Computed values

GaAlAsSb (P3m1), Cd substituting for Al, 1 in 9 by GGA-PBEsol -> lattice constant a 4.168 angstrom, unit-cell parameter c 6.948 angstrom, mean dopant–neighbour distance over the 4 closest atoms 2.680 angstrom, change in cell volume per atom 0.459 %
Cu3Au-type MnPt3 by GGA-PBEsol -> magnetic moment 1.1 μB per atom; vs experimental value: saturation moment per atom 1.03 μB (Cu3Au type, 77 K)